low-cristobalite SiO$_2$(101) (single-silanol coverage: 4.9 nm⁻²), band of the antisymmetric C-H stretch of CH3 bonded to Al (4 modes per cell) at the reacting site after the step O-SiMe3* + AlMe3 → O-AlMe2* + SiMe4 (earlier: SiMe3(NMe2) binds at O-H and loses NMe2 as HNMe2), 1.6 nm² supercell by PBEsol (remark: the product may have lower forms) => mean bond length ⟨r⟩ of the stretching bonds 1.107 Å